PET-OMat-S (machine-learned potential) run on CdI2, sheet finished: average in-plane Young's modulus of the sheet = 18.82 N/m
SCAN run on Si, sheet finished: average in-plane Young's modulus of the sheet = 78.01 N/m
PET-OMat-S (machine-learned potential) run on Al2TeSe, sheet finished: average in-plane Young's modulus of the sheet = 48.95 N/m
PBE run on bismuth telluride (Bi2Te3), free-standing 2D crystal finished: average in-plane Young's modulus of the sheet = 50.32 N/m
PBE run on GeSSe, free-standing 2D crystal (remark: doubtful: the smearing may have much effect on the result) finished: average in-plane Young's modulus of the sheet = 54.57 N/m
PET-OMAD-S (machine-learned potential) run on Ta2SiS2, free-standing 2D crystal finished: average in-plane Young's modulus of the sheet = 50.83 N/m
LDA run on Bi2SeTe2, free-standing 2D crystal finished: average in-plane Young's modulus of the sheet = 58.06 N/m
PBEsol run on gallium trichloride (GaCl3), free-standing 2D crystal finished: average in-plane Young's modulus of the sheet = 30.27 N/m
PBE run on BiSbTe3, free-standing 2D crystal finished: average in-plane Young's modulus of the sheet = 51.81 N/m
PBE run on ordered GeS0.5Se0.5, free-standing 2D crystal finished: average in-plane Young's modulus of the sheet = 23.23 N/m
r2SCAN+rVV10 run on molybdenum diselenide (MoSe2), free-standing 2D crystal finished: average in-plane Young's modulus of the sheet = 113.2 N/m
PET-MAD-S 1.6 (machine-learned potential) run on tin selenide (SnSe), free-standing 2D crystal (remark: doubtful: the cell's symmetry or starting geometry may have kept it from a lower structure) finished: average in-plane Young's modulus of the sheet = 44.71 N/m
GFN1-xTB (tight binding) run on titanium diselenide (TiSe2), free-standing 2D crystal finished: average in-plane Young's modulus of the sheet = 34.73 N/m
PBE run on gallium selenide (GaSe), free-standing 2D crystal finished: average in-plane Young's modulus of the sheet = 65.93 N/m
PET-OMAD-S (machine-learned potential) run on ZrSeTe, free-standing 2D crystal finished: average in-plane Young's modulus of the sheet = 46.52 N/m
PBEsol run on PtTe2, sheet finished: average in-plane Young's modulus of the sheet = 61.42 N/m